r²SCAN+D3(BJ) predicts that a nanosheet of tetragonal OSn (1-layer) has an electron affinity χ of 2.3 eV. Measurements on OSn (P4/nmm) find an electron affinity of 3.8 eV (printed film about 4 nm thick, UPS).

LDA gives a sheet of brucite H2MgO2 (P-3m1) (4 layers) an electron affinity χ of 0.6 eV.